Formula	Space group	Theory	Remark	Calculated electronic band gap [eV]
trigonal PbAlPuO$_6$	P-31c	DFT-HSE06	-	2.16
trigonal TlMnNpBr$_6$	P-31c	DFT-HSE06	-	3.69
hexagonal Ti$_2$At$_3$Cl$_3$	P-62m	DFT-HSE06	-	2.22
orthorhombic Ba$_2$AuP$_3$	Fmmm	DFT-HSE06	-	0.00
rhombohedral FrRb$_2$Ag$_3$As$_2$	R-3m	DFT-HSE06	-	1.78
tetragonal CrGeRuO$_6$	P4$_2$nm	DFT-HSE06	-	1.27
monoclinic TlPuSbO$_6$	Cm	DFT-r2SCAN	-	0.65
monoclinic Rb$_2$CrF$_8$	C2/m	DFT-HSE06	-	2.24
orthorhombic CrFe$_6$B$_2$	Immm	DFT-HSE06	-	0.00
monoclinic Ta$_2$V$_2$Mo$_3$	C2/m	DFT-r2SCAN	-	0.00
orthorhombic Ni$_6$Pt$_5$Cu	Immm	DFT-r2SCAN	-	0.00
orthorhombic Ag$_2$Au$_8$Zn$_3$	Cmmm	DFT-HSE06	-	0.00
monoclinic Cs$_3$K$_2$UO$_6$	C2/m	DFT-r2SCAN	-	0.00
orthorhombic ErPt$_3$Al$_5$	Pnma	DFT-r2SCAN	4f levels left out	0.00
RbAlO2	Fd-3m	DFT-HSE06	-	5.09
orthorhombic Rb$_2$Zn$_3$Se$_4$	Ibam	DFT-HSE06	-	3.20
trigonal Ba$_2$SnTe$_3$	P-3m1	DFT-HSE06	-	1.91
monoclinic Rb$_4$AgAuAs$_2$	C2/m	DFT-HSE06	-	1.68
tetragonal Ag$_6$TaVSe$_8$	P-4m2	DFT-HSE06	-	1.67
trigonal LaHfTaO$_6$	P-31c	DFT-r2SCAN	-	4.87
triclinic Mn$_3$Cr$_2$Ti(PO$_4$)$_6$	P1	r²SCAN+U	-	0.13
orthorhombic Ca$_5$GeSb$_2$	Pnma	DFT-HSE06	-	0.65
hexagonal LaCuPb	P6$_3$/mmc	DFT-HSE06	-	0.00
tetragonal Sc$_2$FePt$_3$Si$_4$	P-4m2	DFT-r2SCAN	-	0.00
monoclinic BaCrSe$_2$F	P2$_1$/m	DFT-HSE06	-	1.64
RbPbFeBr5	C2/c	DFT-HSE06	-	3.34
tetragonal Sr$_2$PtCu$_3$Sb$_4$	P-4m2	DFT-r2SCAN	-	0.00
NaLiTi3O7	Fmmm	DFT-HSE06	-	4.30
monoclinic BiCoF$_5$	C2/c	DFT-HSE06	-	4.72
Tl2CeSe2Cl2	I4/mmm	DFT-HSE06	-	1.25
Pd13P2	P-1	DFT-r2SCAN	-	0.00
trigonal AgUI$_6$	P-31m	DFT-HSE06	-	1.47